Calculated properties

HSE06 on r2SCAN geometries predicts that an O atom (bonded to 2 Ga and 1 Zn; 3.23 Å from the defect) at interstitial H (charge -1; as H on metal; nearest metals Ga at 1.6 Å, Zn at 2.3 Å, Zn at 2.5 Å, In at 3.1 Å and Ga at 3.1 Å) in non-crystalline InGaZnO4 formed by cooling at 270 kelvin per picosecond (remark: such values missed their lab check; a learned potential made the glass; usually not the lowest form at this charge) has a nuclear quadrupole coupling constant C_Q of ¹⁷O of 5.72 MHz. RPBE//r2SCAN+rVV10 predicts that the reaction O-AlMeCl* + H2O → O-AlCl(OH)* + CH4 (co-reactant's ligand exchange; following O-H* + AlMe2Cl → O-AlMeCl* + CH4; the grafted Al is bonded to one O and one OH of the surface) on α-cristobalite SiO2(101) with 4.9 single silanols per nm² (1.63 nm² cell) (remark: r2SCAN+rVV10 missed its lab check on barriers) has an activation barrier relative to the adsorbed state of 1.21 eV, an ETS − E(separated reactants) of 0.40 eV and a backward barrier from the adsorbed products of 1.67 eV.